With r2SCAN meta-GGA, we obtain for ordered Ge0.5Si0.5O2 (space group P6_3, #173) (P = 12 GPa) an electron effective mass m* of 0.52 mₑ.
With DFT (PBE), we obtain for ordered ZnIn0.5Ga1.5O4 (space group R-3m, #166) an electron effective mass m* of 0.22 mₑ.
Calculations on ordered Cd0.5Zn0.5S0.125Te0.875 (space group Cm, #8) with MACE-MPA-0+D3(BJ) (machine-learned potential) yield a G_H of 15.23 GPa and a Young's modulus E in the Hill approximation of 41.06 GPa.
With PBE+U, we obtain for BaCr4La3O12 (space group Pm, #6) a ΔE_f of -3.0 eV per atom.